Simulation summary

## Cl<sub>6</sub>H<sub>2</sub>Pt [C2/c]
r²SCAN+rVV10 results
electron DOS mass m<sub>de</sub>: 14 mₑ
effective density of states in the conduction band at room temperature: 1.3e+21 cm^-3
ΔE to next CB: 0.00 eV
m<sub>h</sub>*: 12 mₑ
m*<sub>DOS</sub>,h: 15 mₑ
effective valence band density of states (300 K): 1.4e+21 cm^-3

## La<sub>5</sub>Sn<sub>3</sub> [I4/mcm]
r2SCAN meta-GGA results
G-modulus: 17.7 GPa
Young's modulus: 46.9 GPa
Poisson's ratio σ: 0.33
ρ: 6.53 g/cm^3
bulk modulus: 43.8 GPa
elastic anisotropy index Aᵁ: 1.4